First-principles data

crystal & space group & system & functional & remark & result \\
\hline
ordered Cs₀.₅Rb₀.₅AuO₂ & Amm2 & - & PBEsol & - & hole effective mass (harmonic mean over directions) 2.023 m_0 \\
GaPSe₄ & I4̄ & -1.2% isotropic strain within the (001) plane & revPBE+D3(BJ) & doubtful: it relaxed to a cell whose proportions differ from the given one's by over 8% & hole effective mass (harmonic mean over directions) 0.541 m_0; energy relative to the unstrained structure 0.972 meV atom⁻¹; direction-averaged in-plane stress σ_ip (positive for tension) -0.307 GPa \\
HfSi₃O₈ & C2 & - & PBE & doubtful & hole effective mass (harmonic mean over directions) 4.870 m_0 \\
Cd₃MnS₄ & Pmm2 & - & PBEsol & - & hole effective mass (harmonic mean over directions) 0.481 m_0; largest local magnetic moment (spin contribution) 3.908 μB \\
Ga₂NCl & P6̄m2 & - & LDA & - & hole effective mass (harmonic mean over directions) 1.373 m_0 \\
Mg2AsBr & R3m & - & vdW-DF & doubtful: the gap is so narrow that the bands may be inverted & hole effective mass (harmonic mean over directions) 0.274 m_0 \\
ordered Sc₀.₅In₀.₅N & Pmm2 & +1.5% isotropic strain within the (001) plane & PBE & doubtful & hole effective mass (harmonic mean over directions) 0.582 m_0 \\
SnSiO4 & P2 & - & PBEsol & doubtful & hole effective mass (harmonic mean over directions) 5.665 m_0 \\